Calculated properties

crystal; system; functional; remark; result
α-cristobalite SiO2(101) surface with 4.9 single silanol groups per nm²; "N atom (in H5N2Si; bonded to 2 H and N; accepting an H bond from O, donating an H bond to O) of the adsorbed product of the step O-SiH3* + N2H4 → O-SiH2(NHNH2)* + H2 (earlier: SiH3(NiPr2) binds at O-H and loses NiPr2 as HNiPr2), coverage 0.61 per nm²"; PBEsol ΔSCF on r2SCAN+rVV10 geometries; "its lab check passed, but had no case like this; the product may have lower forms"; binding energy Eb of the nitrogen 1s level with respect to the vacuum level of the surface without adsorbates (calibrated to one measured line) 406.29 eV
SiO2 layer on the (110) surface of silicon; "added N atom (bonded to 2 H at 1.01 Å and 1 Si at 1.70 Å; 2.0 Å into the amorphous SiO2 from the interface) at a Si dangling bond (backed by two O and one Si) with added NH2 (charge 0; 1.7 Å into the amorphous SiO2 from the interface) in a stack"; HSE06 ΔSCF; "atoms' shifts narrowly missed their lab check; one small model of the interface"; N 1s BE (vs. Si VBM, calibrated to one measured peak) 397.41 eV
F-covered Si(100)-p(2×1) with all dimers doubly occupied (one F per dimer Si); "N atom (in C8H24N4Zr; bonded to 2 C and Zr, and to Si of the surface; one of 2 alike) of reacted Zr(NMe2)4 (split into C4H12F2N2Zr (with F2 from the slab, with no bond to the surface) and 2 × C2H6N (on Si)), coverage 0.85 per nm²"; HSE06 ΔSCF on r2SCAN+rVV10 geometries; "its lab check passed, but had no case like this; other products may be lower"; binding energy Eb of the nitrogen 1s level with respect to the vacuum level of the surface without adsorbates (calibrated to one measured line) 404.54 eV
bare Mo(110); "N atom (in C4H12N2Ti; bonded to 2 C and Ti) of the adsorbed product of the step Ti(NMe2)3* → Ti(NMe2)2* + NMe2* (earlier: Ti(NMe2)4 dissociates at its bond to NMe2), coverage 0.89 per nm²"; RPBE ΔSCF on r2SCAN+rVV10 geometries; "its lab check passed, but had no case like this; the product may have lower forms; the hole is probably overscreened in this small cell"; N 1s core-level binding energy (CLBE, Fermi-level reference, aligned to one measured peak) 397.91 eV
clean (111) surface of aluminum; N atom (bonded to N, and to 3 Al of the surface) of intact adsorbed N2O, coverage 0.91 per nm²; PBEsol ΔSCF on r2SCAN+rVV10 geometries; "its lab check passed, but had no case like this; at best metastable, as a reacted form is lower"; N 1s core-level binding energy (CLBE, Fermi-level reference, aligned to one measured peak) 398.16 eV
TiN(111), with a full layer of NH in the places of the next N; "surface N atom (bonded to 3 Ti, and to Ga of the adsorbate; level with the adsorbate-free surface's top heavy atom) beside the adsorbed product of the step N-H* + GaMe3 → N-GaMe2* + CH4, coverage 1.08 per nm²"; PBEsol ΔSCF on r2SCAN+rVV10 geometries; "its lab check passed, but had no case like this; an idealized termination; the product may have lower forms"; "N 1s core-level binding energy (CLBE, Fermi-level reference, aligned to one measured peak) 396.29 eV; ΔBE(N 1s) vs. the substrate peak -1.15 eV"
OH-terminated anatase TiO2(001) (4.7 terminal OH nm⁻²); "N atom (in C10H31N5Ta; bonded to 2 C and Ta; one of 4 alike) of reacted Ta(NMe2)5 (turned into C10H31N5Ta (with H from the slab, on O)), coverage 0.78 per nm²"; PBEsol ΔSCF on r2SCAN+rVV10 geometries; "its lab check passed, but had no case like this; the real surface's full reconstruction is left out; other products may be lower"; binding energy Eb of the nitrogen 1s level with respect to the vacuum level of the surface without adsorbates (calibrated to one measured line) 403.04 eV
Ir(111), with a quarter layer of O in fcc hollows (2×2); "N atom (bonded to H and 2 C, and to Ir of the surface; donating an H bond to O) of intact adsorbed HNEt2, coverage 0.98 per nm²"; PBEsol ΔSCF on r2SCAN+rVV10 geometries; its lab check passed, but had no case like this; N 1s core-level binding energy (CLBE, Fermi-level reference, aligned to one measured peak) 399.43 eV